DFT results

HSE gives interstitial Fe in diamond cubic Si [Fd-3m] (charge +1, spin 3/2, about C3v symmetry, nucleus: Si with 4 Si at 2.36 to 2.42 Å and 1 Fe at 2.70 Å, 2.7 Å from the atom with the most spin, mean of 3 alike) a net spin on the atom (in its Voronoi cell) of 0.012 electrons, a net s spin on the atom (in its PAW sphere) of 0.002 electrons and a net p spin on the atom (in its PAW sphere) of 0.006 electrons.